Simulation summary

## hexagonal gallium scandium nitride (Ga2ScN3) (P63mc, hexagonal), neutral vacancy on the Ga sublattice (site 1 of 2), 48-site supercell
PBE results
mean outward shift of the defect site's first shell of neighbours: 0.228 Å
largest shift of a host atom: 0.235 Å

## trigonal NbW3S4Se4 (P3m1, trigonal), neutral Nb-on-W antisite defect (site 2 of 3), 36-site supercell
PBE+D3(BJ) results
mean outward shift of the defect site's first shell of neighbours: 0.031 Å
largest shift of a host atom: 0.044 Å

## monoclinic indium gallium aluminum phosphide (InGa2Al3P6) (Cm, monoclinic), neutral vacancy on the Al sublattice (site 3 of 3), 36-site supercell
PBEsol results
mean outward shift of the defect site's first shell of neighbours: -0.650 Å
largest shift of a host atom: 2.184 Å

## hexagonal indium gallium phosphide (InGa2P3) (P63mc, hexagonal), neutral vacancy on the Ga sublattice (site 1 of 2), 36-site supercell
r2SCAN results
mean outward shift of the defect site's first shell of neighbours: -0.134 Å
largest shift of a host atom: 0.452 Å

## monoclinic gallium aluminum nitride (GaAl2N3) (Cm, monoclinic), neutral vacancy on the N sublattice (site 3 of 6), 36-site supercell
PBE results
mean outward shift of the defect site's first shell of neighbours: -0.014 Å
largest shift of a host atom: 0.042 Å

## trigonal TaWSe2Te2 (P3m1, trigonal), neutral vacancy on the Se sublattice (next to 3 W), 24-site supercell
rev-vdW-DF2 results
mean outward shift of the defect site's first shell of neighbours: -0.095 Å
largest shift of a host atom: 0.114 Å

## In3Ga3PAs5 (Pmm2), neutral As vacancy (site 1 of 3), 24-atom cell
r2SCAN results
mean outward shift of the defect site's first shell of neighbours: -0.207 Å
largest shift of a host atom: 0.631 Å

## rhombohedral gallium indium oxide (GaInO3) (R32, rhombohedral), neutral In-on-Ga antisite defect, 40-site supercell
r2SCAN results
mean outward shift of the defect site's first shell of neighbours: 0.117 Å
largest shift of a host atom: 0.159 Å

## triclinic Sn2SSe3 (P-1, triclinic), neutral vacancy on the Se sublattice (site 2 of 3), 24-site supercell
PBE+D3(BJ) results
mean outward shift of the defect site's first shell of neighbours: 0.031 Å
largest shift of a host atom: 0.625 Å

## trigonal rubidium tin fluoride (Rb2SnF6) (P-3, trigonal), neutral vacancy on the Rb sublattice, 27-site supercell
PBE results
mean outward shift of the defect site's first shell of neighbours: 0.070 Å
largest shift of a host atom: 0.236 Å

## orthorhombic barium lead hafnium oxide (BaPbHf2O6) (Pmm2, orthorhombic), neutral vacancy on the Hf sublattice, 30-site supercell
PBE results
mean outward shift of the defect site's first shell of neighbours: 0.123 Å
largest shift of a host atom: 0.984 Å

## scheelite HfGeO4, neutral vacancy on the Hf sublattice, 24-site supercell
PBE results
mean outward shift of the defect site's first shell of neighbours: 0.317 Å
largest shift of a host atom: 0.771 Å

## Na4Pd3AuPb4 (C222), neutral Pd-on-Na antisite, 24-atom cell
PBEsol results
mean outward shift of the defect site's first shell of neighbours: -0.067 Å
largest shift of a host atom: 0.725 Å

## rhombohedral In2Ga2As3Sb (R3m, rhombohedral), neutral vacancy on the In sublattice (site 2 of 2), 32-site supercell
PBE results
mean outward shift of the defect site's first shell of neighbours: -0.277 Å
largest shift of a host atom: 0.310 Å

## ScInN2 (R-3m), neutral N vacancy, 28-atom cell
PBEsol results
mean outward shift of the defect site's first shell of neighbours: 0.023 Å
largest shift of a host atom: 0.124 Å

## orthorhombic BaTiTe2H2 (Pmm2, orthorhombic), neutral vacancy on the H sublattice (1-fold site), +0.75% biaxial strain in the (100) plane of the ordered structure, 24-atom supercell
PBE results
mean outward shift of the defect site's first shell of neighbours: 0.151 Å
largest shift of a host atom: 0.151 Å